Relaxed structures from a DFT study of the aqueous cleavage of the Si-O bond of SiF3-OSi(OSiH3)3 (a cluster model of SiO2) by H3PO4; 3 further explicit waters

They can include metastable forms and fragments. Learned potentials proposed many of the starting structures.

An intermediate (3 F, 18 H, 11 O, 1 P and 5 Si atoms, singlet), relaxed in B3LYP-D4 in a continuum of water:
38
pbc="F F F"
F 2.606 -2.435 0.059
Si 1.469 -1.279 0.446
F 1.083 -2.086 1.805
F 2.638 -0.134 0.466
O 0.611 -1.532 -0.93
Si -0.637 -1.003 -1.811
O -0.655 -1.762 -3.232
Si 0.032 -2.822 -4.295
O -0.592 0.588 -2.026
Si 0.069 2.093 -1.919
O -2.046 -1.382 -1.044
Si -3.429 -2.178 -1.561
O -0.542 0.083 3.357
P -0.863 0.276 1.866
O -2.008 -0.747 1.582
O -1.434 1.682 1.569
O 0.336 0.043 0.956
O 1.658 0.877 4.19
O 2.527 2.211 1.997
O 0.199 3.589 1.703
H 1.073 -3.617 -3.602
H 0.636 -2.057 -5.41
H -1.033 -3.711 -4.808
H 1.341 2.04 -1.167
H 0.322 2.584 -3.294
H -0.895 2.985 -1.241
H -4.002 -1.459 -2.72
H -4.358 -2.157 -0.413
H -3.083 -3.567 -1.936
H 0.405 0.414 3.718
H -2.127 -0.97 0.619
H -0.769 2.491 1.635
H 2.069 1.382 3.439
H 2.252 0.128 4.358
H 3.379 2.677 1.99
H 2.608 1.494 1.34
H 1.087 3.159 1.797
H 0.072 4.104 2.516

The products' complex (3 F, 18 H, 11 O, 1 P and 5 Si atoms, singlet), relaxed in B3LYP-D4 in a continuum of water:
38
pbc="F F F"
F 2.965 -1.836 -2.183
Si 1.882 -1.567 -1.05
F 2.592 -0.564 -0.057
F 1.648 -2.979 -0.384
O 0.166 -1.177 1.147
Si 0.043 0.378 1.599
O -1.391 0.632 2.336
Si -2.082 0.883 3.822
O 1.244 0.708 2.635
Si 2.833 1.09 2.861
O 0.116 1.364 0.328
Si 0.597 2.506 -0.742
O 0.597 -0.924 -1.74
P -0.794 -1.128 -2.503
O -1.381 -2.452 -2.199
O -1.644 0.103 -2.089
O -0.447 -0.946 -4.004
O 1.346 0.766 -4.635
O -3.071 -0.102 0.024
O -1.999 -2.589 0.446
H -1.659 2.2 4.352
H -1.664 -0.19 4.756
H -3.548 0.854 3.631
H 3.637 -0.151 2.941
H 3.313 1.929 1.738
H 2.94 1.839 4.133
H 1.325 3.58 -0.024
H -0.596 3.075 -1.408
H 1.497 1.904 -1.753
H 2.128 0.32 -5.001
H -1.821 -2.743 -0.513
H -2.909 -1.04 0.277
H 0.268 -0.249 -4.25
H 1.667 1.218 -3.837
H -2.192 0.043 -1.214
H -2.725 0.407 0.78
H -2.236 -3.444 0.835
H -0.644 -1.716 0.945
